When PoTeCl₂ in C2/m, monoclinic is calculated with r²SCAN+D3(BJ), the average distance from Po to the nearest atom is 2.498 Å and the average distance from Te to the nearest atom is 2.938 Å.